Computed values

TASK on r²SCAN geometries run on F-43m GaP containing 3.9×10²⁰ cm⁻³ of C_Ga defects (1.56% of Ga sites), periodically repeated neutral dopants, lattice constants fixed at the undoped r2SCAN values, no SOC (remark: not checked against measurements) finished: calculated Eg(doped) − Eg(undoped), taken between host-like band edges = -0.064 eV
LAK on r²SCAN geometries run on Mg-doped InAlP₂ (P-4m2, 6.25% of Al sites substituted, 6.8×10²⁰ cm⁻³), neutral dopants arranged periodically in an ordered alloy, fixed undoped r2SCAN cell, without spin-orbit interaction (remark: the same calculation in HSE06 missed its lab check) finished: calculated Eg(doped) − Eg(undoped), taken between host-like band edges = 0.004 eV
LAK on r²SCAN geometries run on F-43m GaSb containing 5.5×10²⁰ cm⁻³ of Sn_Sb defects (3.12% of Sb sites), periodically arranged neutral impurities, cell dimensions from r2SCAN+rVV10 for the undoped crystal, no spin-orbit interaction (remark: the same calculation in HSE06 missed its lab check) finished: calculated Eg(doped) − Eg(undoped), taken between host-like band edges = -0.033 eV
HSE06 on r²SCAN geometries run on MgZnO2 (Pmc21) with Ga on 12.5% of the Mg sites (2.6×10²¹ cm⁻³), ordered alloy, periodic array of neutral dopants, at the undoped r2SCAN lattice, no spin-orbit coupling (remark: this method missed its lab check) finished: calculated Eg(doped) − Eg(undoped), taken between host-like band edges = -0.453 eV
r²SCAN run on sulfur-doped P6₃mc ZnO with 1.39% substitution on the oxygen sublattice (5.9×10²⁰ dopant atoms/cm³), periodically repeated neutral dopants, lattice constants fixed at the undoped r2SCAN values, no SOC (remark: the same calculation in HSE06 missed its lab check) finished: calculated Eg(doped) − Eg(undoped), taken between host-like band edges = 0.022 eV
LAK on r²SCAN geometries run on Si3Ge (P-4m2) with Se on 2.08% of the Si sites (7.5×10²⁰ cm⁻³), ordered alloy, periodic array of neutral dopants, site beside 2 Si and 2 Ge, at the undoped r2SCAN lattice, site symmetry mm2, no spin-orbit coupling (remark: not checked against measurements; another form is close in energy, and other methods may prefer it; its carriers are neither clearly free nor bound) finished: calculated Eg(doped) − Eg(undoped), taken between host-like band edges = 0.025 eV
r²SCAN run on BAs:Be (F-43m, [Be] = 2.3×10²¹ cm⁻³, 6.25% of the B sublattice), periodically repeated neutral dopants, lattice constants fixed at the undoped r2SCAN values, no SOC (remark: the same calculation in HSE06 missed its lab check) finished: calculated Eg(doped) − Eg(undoped), taken between host-like band edges = -0.065 eV
HSE06 on r²SCAN+rVV10 geometries run on 2H-MoSe2 (P63/mmc) with V on 4.17% of the Mo sites (6.7×10²⁰ cm⁻³), bulk layered crystal, periodic array of neutral dopants, at the undoped r2SCAN+rVV10 lattice, no spin-orbit coupling (remark: this method missed its lab check) finished: calculated Eg(doped) − Eg(undoped), taken between host-like band edges = -0.072 eV
HSE06 on r²SCAN geometries run on In_Cd-doped wurtzite CdSe (P63mc, 2.78% of Cd sites, 4.9×10²⁰ cm⁻³), periodically arranged neutral impurities, cell dimensions from r2SCAN+rVV10 for the undoped crystal, no spin-orbit interaction (remark: this method missed its lab check) finished: calculated Eg(doped) − Eg(undoped), taken between host-like band edges = -0.107 eV
TASK on r²SCAN+rVV10 geometries run on MoTe₂ (2H polytype, P63/mmc) containing 5.4×10²⁰ Os atoms per cm³ on 4.17% of its Mo lattice sites, bulk layered crystal, periodic neutral dopants, undoped r2SCAN+rVV10 lattice, site symmetry mm2, no SOC (remark: not checked against measurements; other states lie between the host-like edges) finished: calculated Eg(doped) − Eg(undoped), taken between host-like band edges = 0.036 eV
LAK on r²SCAN geometries run on ZnTe:P (F-43m, [P] = 1.1×10²¹ cm⁻³, 6.25% of the Te sublattice), periodically arranged neutral impurities, cell dimensions from r2SCAN+rVV10 for the undoped crystal, no spin-orbit interaction (remark: the same calculation in HSE06 missed its lab check) finished: calculated Eg(doped) − Eg(undoped), taken between host-like band edges = -0.057 eV
TASK on r²SCAN geometries run on AlAs:Mg (F-43m, [Mg] = 1.4×10²¹ cm⁻³, 6.25% of the Al sublattice), periodically repeated neutral dopants, lattice constants fixed at the undoped r2SCAN values, no SOC (remark: the same calculation in HSE06 missed its lab check) finished: calculated Eg(doped) − Eg(undoped), taken between host-like band edges = -0.017 eV